Simulation summary

## elementary step cyclo[C(CH2CH3)(O)CHCHCHCHCH]* → cyclo[C(CH2CH3)(O)CCHCHCHCH]* + H* on the Mo(321) surface
harmonic transition-state theory on RPBE//rev-vdW-DF2 results
log10(kf/s⁻¹) at 200 °C: 4.5
log10(kf/s⁻¹) at 300 °C: 6.0
log10(kf/s⁻¹) at 400 °C: 7.1
log₁₀(k_−1/s⁻¹), reverse step, per site with θ = 1 for each reacting adsorbate, T = 300 °C: 6.1

## CH2N* dissociation to HCN* and H* on the Mo/N termination of β-Mo2N(001)
harmonic transition-state theory on RPBE//rev-vdW-DF2 results
log10(kf/s⁻¹) at 200 °C: 8.9
log10(kf/s⁻¹) at 300 °C: 9.6
log10(kf/s⁻¹) at 400 °C: 10.1
log₁₀(k_−1/s⁻¹), reverse step, per site with θ = 1 for each reacting adsorbate, T = 300 °C: 9.0

## the reaction IrCl(CO)3* + AlH3* → Ir(CO)3* + AlH3Cl* on Ir(111)
harmonic transition-state theory on optB88-vdW//rev-vdW-DF2 results
remark: the same calculation in rev-vdW-DF2 missed its lab check on barriers; a bond is so stretched that an adsorbate may be little more than its pieces; the barrier may be far too high, as the path may not begin at the reactant's lowest pose; no saddle, as the path falls straight to the products
log10 of the site-normalized forward rate constant in s⁻¹ at unit coverages, 200 °C: 5.7
log10 of the site-normalized forward rate constant in s⁻¹ at unit coverages, 300 °C: 6.9
log10 of the site-normalized forward rate constant in s⁻¹ at unit coverages, 400 °C: 7.7
log₁₀(k_−1/s⁻¹), reverse step, per site with θ = 1 for each reacting adsorbate, T = 300 °C: -4.2

## dissociation of adsorbed SiH3F into adsorbed SiH3 and F on Mo/Si-terminated tetragonal MoSi2(110)
harmonic transition-state theory on r2SCAN+rVV10//rev-vdW-DF2 results
remark: the same calculation in rev-vdW-DF2 missed its lab check on barriers; it probably has a faster way to split
log10(kf/s⁻¹) at 200 °C: 4.6
log10(kf/s⁻¹) at 300 °C: 6.0
log10(kf/s⁻¹) at 400 °C: 7.1
log₁₀(k_−1/s⁻¹), reverse step, per site with θ = 1 for each reacting adsorbate, T = 300 °C: 10.6
log10 of the reaction probability per gas-surface collision at 300 °C: 0.0